Q: What does DFT (PBE) give for CoNi3O4 (Cmmm)?
A: The net magnetization is 1.07 Bohr magnetons per atom.

Q: What does DFT (PBEsol) give for Zr4Nb2CN5 (Pm)?
A: The density of states N(E) averaged over approximately EF ± 0.4 eV is 0.340 states/eV per atom.

Task: estimate the PBEsol+SOC result for Ni₂GaAl₂ intermetallic (#156) (+3% shear strain between [11-20] and [0001]).
Answer: theoretical E_gap 0.00 eV

Task: estimate the r2SCAN meta-GGA result for VRu5Co4 (P4/mmm).
Answer: net magnetization 1.20 Bohr magnetons per atom

Task: estimate the PBE+D3(BJ) result for TiMoSe₄ (titanium molybdenum selenide) (#187).
Answer: lattice parameter a 3.355 Å, cell parameter along the c axis 12.47 Å, volumetric mass density 6.281 g/cm3, average nearest-neighbor distance 2.539 Å, shortest Ti nearest-neighbour distance 2.537 Å and d_max from Ti to its first coordination shell 2.537 Å

Q: What does PET-OMAD-S (machine-learned potential) give for β-Si3N4 (P63/m) (started as P63/m)?
A: The total-energy difference E − E_I-43d is -80.62 meV per atom.

Task: estimate the rev-vdW-DF2 result for ordered Sn₀.₈₇₅Si₀.₁₂₅C (#156) (on the lattice of Ge7SiC8).
Answer: density of states N(E) averaged over approximately EF ± 0.4 eV 0.177 states/eV per atom

Task: estimate the PET-OMat-S (machine-learned potential) result for Ba₂FeNbO₆ (barium iron niobium oxide) (#123) (-3% biaxial strain in the (001) plane) (remark: not the ground state).
Answer: total energy per atom referenced to zero strain 24.70 meV per atom and average in-plane stress (σxx + σyy)/2 (tensile > 0) -9.998 GPa